Simulation summary

Mg5ZnO6 [C2/m, No. 12], vacancy on the O sublattice, on the 8j site with fractional coordinates 0.25, 0.17, 0.25
functional: r2SCAN with HSE06 band edges
remark: further charges may be stable
FWHM at 300 K of the luminescence from electron capture by a centre of charge +2: 0.71 eV

LaTa3O9 [C2/m, No. 12], Zr-on-La substitution
functional: HSE06
(+/0) charge transition level above the VBM: 3.79 eV
(+/0) charge transition level below the CBM: 0.00 eV